DFT results

ωB97X-D3(BJ) gives gaseous BMe2Ph⁺ (doublet, cation of: dimethyl(phenyl)borane) a B partial atomic charge (Hirshfeld) of 0.22 e, a Hirshfeld charge q(CH3) of each methyl ligand of 0.04 e, a Hirshfeld fragment charge, C6H5 of 0.70 e, an integrated spin density on the B atom (Hirshfeld partitioning) of 0.03, a Hirshfeld spin population on each methyl ligand of 0.04 and a Hirshfeld spin density on the phenyl group of 0.90. ωB97X-D3(BJ) predicts that gaseous BMe3(PMe3)⁺ (doublet, cation of: trimethyl(trimethylphosphine)boron) has a B partial atomic charge (Hirshfeld) of 0.08 e, a least positive Hirshfeld (stockholder) charge on one coordinated methyl group of -0.01 e, a maximum Hirshfeld charge on a single methyl ligand of 0.26 e, a Hirshfeld charge on the PMe3 ligand of 0.68 e, an integrated spin density on the B atom (Hirshfeld partitioning) of 0.15 and a lowest Hirshfeld spin population among the CH3 ligands of 0.06.